Calculated properties

| compound | symmetry | system | method | remark | result |
|---|---|---|---|---|---|
| CH2I + H⁻ channel of DEA to gaseous CH3I | - | - | r²SCAN-D4//ωB97X-D3(BJ) | not checked against measurements | thermochemical threshold E_th(0 K) 3.39 eV |
| bromellite (beryllium oxide) | - | silicon incorporated on the beryllium sublattice (SiBe), electrically neutral | HSE06 (partly with r²SCAN force constants) + T-matrix | not checked against measurements | resonant frequency of phonon–defect scattering 3.4 THz |
| WSi2 (tungsten disilicide) | I4/mmm | Hf substituting for W at the (110) stacking fault, rigid-body shift (1/4)[1-11] | r²SCAN | not checked against measurements | E_seg at the site nearest the fault plane, negative for binding -0.276 eV |
| non-crystalline In–Ga–Zn oxide with [In]:[Ga]:[Zn] = 1:1:4 | - | In atom (bonded to 5 O; 3.76 Å from the defect) at an O vacancy holding one H (charge -1; as H on metal; the missing O was bonded to 1 Ga and 2 Zn; nearest metals Zn at 1.6 Å, Zn at 1.7 Å, Zn at 2.1 Å, Zn at 2.2 Å and Zn at 3.3 Å) | r²SCAN | not checked against measurements; a learned potential made the glass; it may ionize in a larger cell; metals trap two of the electrons, and in HSE06 such forms are almost never as stable as charge +1; includes a lasting rearrangement of the glass; without the cell's charged background, about 0.2 eV higher per unit of positive charge; with the core hole its sign may differ | In 1s binding energy shift in the initial-state approximation, relative to the In mean in the pristine film 0.06 eV; defect-induced initial-state shift in the In 1s binding energy of the same atom 0.01 eV |